First-principles data

monoclinic Zr3S4Se2 in C2/m, monoclinic was studied in LDA (remark: doubtful: it includes the strain energy of another functional's geometry), where its formation energy equals -1.57 eV/atom.
Na3BiSe4 in Cmmm was studied in HSE06, where its formation energy equals -0.62 eV/atom.
orthorhombic TaNbP2O10 in Amm2, orthorhombic was studied in r2SCAN, where its formation energy equals -2.46 eV/atom.
Within r2SCAN, tetragonal HfZr2CN2 in I4mm, tetragonal is found to have a formation energy of -1.69 eV/atom.
trigonal SrLi2S2 in P-3m1, trigonal was studied in LDA, where its formation energy equals -1.80 eV/atom.
tetragonal Au2Zn in I4/mmm, tetragonal was studied in optB86b-vdW (remark: doubtful: it includes the strain energy of another functional's geometry), where its formation energy equals -0.15 eV/atom.
Within PET-MAD-S 1.6 (machine-learned potential), cubic AgIn2AlF6 in Fm-3m, cubic is found to have a formation energy of -2.51 eV/atom.
palmierite (K2PbS2O8) was studied in r2SCAN, where its formation energy equals -1.86 eV/atom.
Within r2SCAN+SOC, orthorhombic BaAl2Te4 in Cccm, orthorhombic (remark: doubtful: it includes the strain energy of another functional's geometry) is found to have a formation energy of -1.08 eV/atom.
Within LDA, MoCu3 in Fm-3m (remark: doubtful: it includes the strain energy of another functional's geometry) is found to have a formation energy of 0.34 eV/atom.
Within PET-OMat-S (machine-learned potential), monoclinic ordered Ta0.5Nb0.5V5 in C2/m, monoclinic is found to have a formation energy of 0.04 eV/atom.
monoclinic Cu2CdSnSeS3 in Cm, monoclinic was studied in r2SCAN, where its formation energy equals -0.52 eV/atom.
Within PET-OMAD-S (machine-learned potential), tetragonal Ba2ZrTiN4 in I-4, tetragonal is found to have a formation energy of -1.31 eV/atom.
Within PBEsol, Sr3ZnCuO5 in Imm2 is found to have a formation energy of -2.10 eV/atom.
Within r2SCAN+D3(BJ)-ATM, orthorhombic Na3TaSe2S2 in Fmm2, orthorhombic is found to have a formation energy of -1.24 eV/atom.
Ba2Sr2Li3AgAs4 in Imm2 was studied in LDA (remark: doubtful: it includes the strain energy of another functional's geometry), where its formation energy equals -0.98 eV/atom.
Be3Hg2ZnTe6 in P3m1 was studied in r2SCAN, where its formation energy equals -0.31 eV/atom.
Within PET-OMAD-S (machine-learned potential), trigonal SrZrPt2Zn2 in P-3m1, trigonal is found to have a formation energy of -0.71 eV/atom.
Within MACE-MPA-0 (machine-learned potential), NaScBi2O6 in R3 is found to have a formation energy of -1.92 eV/atom.
Within mBEEF, monoclinic BaCaSn2Te4 in P2/m, monoclinic is found to have a formation energy of -1.00 eV/atom.
LaRhP in I41md was studied in BEEF-vdW, where its formation energy equals -1.27 eV/atom.
Ga4AlBN2As4 in Cm was studied in PET-OMat-S (machine-learned potential), where its formation energy equals -0.07 eV/atom.
orthorhombic Ca2ThS4 in Cmmm, orthorhombic was studied in PBEsol, where its formation energy equals -2.05 eV/atom.
Within PET-OMat-S (machine-learned potential), trigonal Mg3Hg5S5Te3 in P3m1, trigonal is found to have a formation energy of -0.50 eV/atom.